| Crystal | Symmetry | Case | Theory | Remark | Result |
|---|---|---|---|---|---|
| corundum (Al2O3) | - | complex of H at an interstitial site and a Ga substitutional on Al, net spin 0 μB at charge +1 and 1 μB at charge 0, in a metastable form at charge +1 | DFT (r2SCAN) | one charge is never the lowest (negative U); the carrier changes its orbital on the way; one vibration describes it poorly; from an extrapolated curve; such barriers missed their lab check, and real ones can be far lower | classical capture barrier from the configuration-coordinate curves (electron capture at charge +1) 0.39 eV; Marcus capture barrier (electron capture at charge +1) 0.21 eV |
| monoclinic HfO2 | P2_1/c | complex of a missing Hf atom and a W substitutional on Hf, net spin 1 μB at charge -1 and 0 μB at charge -2 | HISS | one charge is never the lowest (negative U); such barriers missed their lab check, and real ones can be far lower | classical capture barrier from the configuration-coordinate curves (electron capture at charge -1) 1.37 eV; Marcus capture barrier (electron capture at charge -1) 1.14 eV |